First-principles data

| Compound | Symmetry | Functional | Θ<sub>CW</sub> [K] | measured |
|---|---|---|---|---|
| Li2ReCl6 | R-3 | r²SCAN+rVV10 | -44 | - |
| perovskite manganese metatitanate | - | r²SCAN+U | -101 | MnTiO3 (I, R-3): Curie-Weiss temperature -219 K (magnetic susceptibility) |